First-principles data

| formula | symmetry | functional | interband imaginary permittivity ε″ at 3 eV | interband imaginary permittivity ε″ at 5 eV |
|---|---|---|---|---|
| tetragonal WCo8 | No. 139 | r2SCAN | 24 | 6.4 |